DFT results

With HSEsol, we obtain for the (100) surface plane of ZnBaOS (space group Pca21) (9.4 Å thick film) an ionization potential of 5.00 eV.
With HSE06, we obtain for the (11-20) surface plane of MnNaRb2H6 (space group P-3m1) (8.9 Å thick film) an ionization potential of 3.23 eV.
Calculations on the (11-20) surface plane of RhSrO6I (space group P312) (5.2 Å thick film) with HISS+SOC yield an ionization potential of 7.49 eV.
Calculations on a free-standing 2D crystal of In2Te3 (space group C2/m) (2-layer) with HSE06+D3 yield an ionization potential of 5.30 eV.
Calculations on the (100) surface plane of ZnMg3O4 (space group Imm2) (8.7 Å thick film) with r2SCAN+D3(BJ) yield an ionization potential of 5.28 eV.
Calculations on the (010) surface plane of Sn2SrTe3 (space group C2/m) (20.5 Å thick film) with HISS yield an ionization potential of 5.21 eV.
Calculations on a slab model of the (11-20) surface of PbMg2S3 (roughly 8 angstroms thick, using the ordered phase's crystallographic axes, outermost lead atoms replaced by zinc) with optB86b-vdW yield an ionization potential of 5.87 eV.
Calculations on the (110) surface of cubic Cs2NaAlF6 (space group Fm-3m) (6.1 Å film) with BEEF-vdW yield an ionization potential of 7.05 eV.
Calculations on a free-standing 2D crystal of AlLiP2S6 (space group C2/c) (1 ML) with LDA yield an ionization potential of 6.68 eV.
Calculations on the (11-20) surface plane of Cd2MgS2Te (space group P3m1) (8.5 Å thick film) with PBEsol yield an ionization potential of 5.59 eV.
Calculations on the (010) surface plane of Sn2SrBa2Sb4 (space group C2/m) (5.3 Å thick film) with r2SCAN yield an ionization potential of 3.37 eV.
With rev-vdW-DF2, we obtain for the (010) surface of SrAgBiSe3 (space group P21/m) (4.2 Å film) an ionization potential of 5.28 eV.
With r2SCAN+D3(BJ)-ATM, we obtain for the (110) surface plane of Sn3Se4 (space group C2/m) (7.6 Å thick film) an ionization potential of 5.20 eV.
Calculations on a free-standing 2D crystal of TlLaI (space group P-3m1) (2-layer) with EV93 yield an ionization potential of 3.73 eV.
Calculations on the (100) surface plane of Cd2SeTe (space group P4/nmm) (8.3 Å thick film) with HSE06 (remark: doubtful: this k-mesh is coarse for a metal) yield an ionization potential of 5.32 eV.
Calculations on the (010) surface of Ag2HgGeS3Se (space group Cm) (15.9 Å film) with PBEsol yield an ionization potential of 5.95 eV.
Calculations on a slab model of the (010) surface of BiSb3Te6 (roughly 8 angstroms thick, using the ordered phase's crystallographic axes, outermost tellurium atoms replaced by selenium) with HISS yield an ionization potential of 5.38 eV.
Calculations on the (010) surface plane of HgCd2Se2Te (space group Cm) (8.8 Å thick film) with HSE06 yield an ionization potential of 5.94 eV.
Calculations on a free-standing 2D crystal of GdSI with HSE06 yield an ionization potential of 7.20 eV.
Calculations on the (11-20) surface plane of Bi2CuCs5 (space group R-3m) (6.4 Å thick film) with PBEsol yield an ionization potential of 1.67 eV.
With rVV10, we obtain for a free-standing 2D crystal of Bi2ScSbSe6 (space group Cm) (1 ML) (remark: doubtful) an ionization potential of 5.92 eV.
Calculations on the (010) surface plane of LaO2 (space group C2/m) (10.2 Å thick film) with r2SCAN+rVV10+SOC yield an ionization potential of 3.80 eV.
Calculations on the (010) surface plane of Nb2FeO6 (space group C2/m) (3.7 Å thick film) with r2SCAN yield an ionization potential of 4.41 eV.
Calculations on the (100) surface plane of Cd4MgSe5 (space group I-4) (9.6 Å thick film) with r2SCAN yield an ionization potential of 5.79 eV.
With HSE06, we obtain for a sheet of PbFI (space group P4/nmm) (1 layer) an ionization potential of 7.17 eV.
With PBEsol+D3, we obtain for the (100) surface plane of Al4InN5 (space group I-4) (7.1 Å thick film) an ionization potential of 5.75 eV.
Calculations on the (11-20) surface plane of LuRbO2 (space group P63/mmc) (6.8 Å thick film) with r2SCAN+D3(BJ) yield an ionization potential of 3.18 eV.
Calculations on the (11-20) surface plane of CsBr3 (space group R-3m) (6.4 Å thick film) with LDA yield an ionization potential of 6.88 eV.
With r2SCAN, we obtain for the (111) surface plane of vacancy-ordered double perovskite TiK2Cl6 (space group Fm-3m) (5.6 Å thick film) an ionization potential of 7.20 eV.
With HSEsol, we obtain for the (111) surface plane of CeCs2I6 (space group Fm-3m) (20.3 Å thick film) an ionization potential of 6.37 eV.
With r2SCAN, we obtain for the (11-20) surface plane of GaInP2 (space group R-3m) (8.0 Å thick film) an ionization potential of 5.11 eV.
With r2SCAN+D3(BJ)-ATM, we obtain for the (010) surface of SrI2 (space group Pbca) (22.7 Å film) an ionization potential of 6.80 eV.